Simulation summary

According to r2SCAN, an In atom (neighbours O at 2.07, 2.12 and 2.20 Å; H at 1.91 Å; nearest metal Zn at 2.66 Å; 1.9 Å from the defect) with the most spin in its sphere at an O vacancy holding one H (charge 0; as H on metal; the missing O was bonded to 2 In and 1 Zn; nearest metals Zn at 1.9 Å, In at 1.9 Å, In at 2.9 Å, In at 2.9 Å and Ga at 3.2 Å) in amorphous In-Ga-Zn oxide (In:Ga:Zn = 4:2:3) (remark: not checked against measurements; a learned potential made the glass; this method's Ga and In couplings were 30 to 70% too small in two measured radicals; the isotropic part lacks core polarization; this form is never the stable one in HSE06) has an isotropic hyperfine interaction with the indium-115 nucleus of 2735 MHz, a ¹¹⁵In hyperfine interaction along the principal axis of weakest coupling of 2638 MHz, a second-strongest principal hyperfine coupling to the indium-115 nucleus of 2647 MHz and a ¹¹⁵In hyperfine interaction along the principal axis of strongest coupling of 2919 MHz.